At the PBEsol level, CuGeBiTe [R3m] shows a ΘD (elastic) of 180.0 K.
At the PBEsol level, LiGeNO [Pmmn] shows a ΘD (elastic) of 738.2 K.
At the PBEsol level, Be3Cd3SeTe5 [P3m1] shows a ΘD (elastic) of 206.9 K.
At the optB88-vdW level, lithium copper scandium telluride (LiCuSc2Te4) [I-42m] shows a ΘD (elastic) of 145.9 K.